According to PBEsol, ScGaF$_6$ (R-3) has a bulk modulus B of 16 GPa.